Computed values

hexagonal Ga4TeSe3 (P6_3mc, no. 186)
functional: DFT-HSE06
N_v*K* for holes (HSE06): 3.0
m_h* in the lightest direction (HSE06): 0.20 m₀
smallest HSE06 direct gap between the top two valence bands near the band edge: 0.00 eV
assured hole complexity factor calculated with the HSE06 hybrid functional: 3.0
assured DOS mass m_d* for holes from HSE06: 0.62 m₀

tetragonal NiHf4P (P4/mcc, no. 124)
functional: DFT-r2SCAN
E_f: -0.68 eV/atom

rhombohedral CeCrB2O6 (R-3, no. 148)
functional: r2SCAN+U
largest atomic magnetic moment: 2.47 μ_B
μ_0M_s: 0.43 T
energy advantage of parallel spin alignment over the best alternative arrangement: 2 meV per magnetic atom

Bi6ZrO12 (R-3)
functional: DFT-HSE06
density: 8.75 g/cm³
energy relative to competing phases: 124 meV atom⁻¹